{"compound": "low-density a-InGaZnO₄ (ρ = 5.53 g/cm³)", "system": "Zn atom (bonded to 4 O; 3.10 Å from the defect) at interstitial H (charge +1; as a hydroxyl; nearest metals In at 2.6 Å, In at 2.6 Å, Ga at 2.8 Å, Zn at 3.1 Å and In at 3.1 Å)", "method": "DFT-r2SCAN", "remark": "not checked against measurements; a learned potential made the glass; includes a lasting rearrangement of the glass; without the cell's charged background, about 0.2 eV higher per unit of positive charge; with the core hole its sign may differ", "initial-state Zn 1s core-level binding energy shift relative to the Zn average in the defect-free film [eV]": 0.30, "Zn 1s binding energy shift in the initial-state approximation, relative to the same atom without the defect [eV]": 0.03}
{"compound": "amorphous In-Ga-Zn oxide (In:Ga:Zn = 1:3:6)", "system": "Zn atom (bonded to 4 O; to 3 O without the defect; 3.53 Å from the defect) at an O vacancy holding one H (charge +1; as H on metal; the missing O was bonded to 1 Ga and 3 Zn; nearest metals Zn at 1.7 Å, Zn at 1.9 Å, Zn at 2.2 Å, Ga at 2.9 Å and Zn at 2.9 Å)", "method": "DFT-r2SCAN", "remark": "not checked against measurements; a learned potential made the glass; without the cell's charged background, about 0.2 eV higher per unit of positive charge; with the core hole its sign may differ", "initial-state Zn 1s core-level binding energy shift relative to the Zn average in the defect-free film [eV]": -0.11, "Zn 1s binding energy shift in the initial-state approximation, relative to the same atom without the defect [eV]": -0.39}
{"compound": "amorphous oxide with a metal composition of In:Ga:Zn = 1:1:4", "system": "Zn atom (bonded to 4 O; 3.89 Å from the defect) (the lower in shift of 2 such) at an O vacancy holding one H (charge -1; as H on metal; the missing O was bonded to 1 In and 3 Zn; nearest metals Ga at 1.5 Å, In at 1.8 Å, Zn at 2.5 Å, Zn at 2.6 Å and Zn at 3.3 Å)", "method": "DFT-r2SCAN", "remark": "not checked against measurements; a learned potential made the glass; metals trap two of the electrons, and in HSE06 such forms are almost never as stable as charge +1; without the cell's charged background, about 0.2 eV higher per unit of positive charge; with the core hole its sign may differ", "initial-state Zn 1s core-level binding energy shift relative to the Zn average in the defect-free film [eV]": -0.07, "Zn 1s binding energy shift in the initial-state approximation, relative to the same atom without the defect [eV]": 0.01}
{"compound": "amorphous indium-zinc oxide (1:3 In:Zn)", "system": "Zn atom (bonded to 4 O; 3.99 Å from the defect) (the lower in shift of 2 such) at an O vacancy holding one H (charge -1; as H on metal; the missing O was bonded to 1 In and 3 Zn; nearest metals Zn at 1.5 Å, Zn at 1.7 Å, Zn at 1.8 Å, Zn at 2.6 Å and Zn at 2.9 Å)", "method": "DFT-r2SCAN", "remark": "not checked against measurements; a learned potential made the glass; metals trap two of the electrons, and in HSE06 such forms are almost never as stable as charge +1; without the cell's charged background, about 0.2 eV higher per unit of positive charge; with the core hole its sign may differ", "initial-state Zn 1s core-level binding energy shift relative to the Zn average in the defect-free film [eV]": -0.14, "Zn 1s binding energy shift in the initial-state approximation, relative to the same atom without the defect [eV]": 0.09}